DFT results

crystal, space group, case, theory, remark, hole mass (harmonic mean over directions) [m_e]
chalcopyrite MgSiN2, I-42d, +0.5% uniaxial strain along [001], DFT-PBE, -, 1.468
monoclinic GeSiN2O, "Cm, #8", -3% axial strain along [100] at fixed cross-section, DFT-PBE, doubtful, 4.308